Calculated properties

According to DFT (r2SCAN), Na3V(SO4)3 (R3c) has a net spin moment of 0.00 Bohr magnetons per atom.